DFT results

crystal  symmetry  system  functional  electron effective mass [m0]
TaNbO5  Pmc21  -  r2SCAN  0.69
CdZnW2O8  P2  (100) biaxial strain, ε = -0.8%  PBEsol+U  1.83
SnPbGeSi3N8  Pm  -2% biaxial strain in the (001) plane  PBE  0.37
In2Ga2SSe3  P3m1  -  LDA  0.08